Calculated properties

When neutral P on the As site in In3P2As (P63mc, No. 186) (supercell size: 36 atoms) is calculated with SCAN0, the calculated largest spacing between adjacent energy levels near the Fermi level is 1.884 eV and the calculated ε(lowest unoccupied) − ε(highest occupied) is 1.884 eV. When the (001) surface of CuPSe (Pnma) (5.4 Å film) is calculated with r2SCAN meta-GGA, the E_vac − EF is 4.93 eV.